DFT results

## rock salt SnTe, neutral Te vacancy, 32-atom cell
r2SCAN results
theoretical widest DOS gap near the Fermi level E_F: 0.362 eV
theoretical highest occupied to lowest unoccupied eigenvalue gap: 0.362 eV
measured: undoped SnTe (NaCl type, Fm-3m): band gap = 0.18 eV (at L)

## Mg2ZnO3 (space group P-3m1), Ga substituting for Zn, 1 in 4
r2SCAN+rVV10 results
theoretical widest DOS gap near the Fermi level E_F: 3.200 eV
theoretical highest occupied to lowest unoccupied eigenvalue gap: 0.000 eV